Simulation summary

free monolayer of h-BN, one impact of a neutral 5 eV H atom, incident along the normal, on a line that passes 0.71 Å from B at the top and 0.73 Å from N at the top, slab at 0 K, at the moment of the greatest force on the projectile / RPBE on r²SCAN geometries (remark: not checked against measurements; one trajectory, not a mean) / E_pot relative to the resting slab plus the isolated projectile 4.62 eV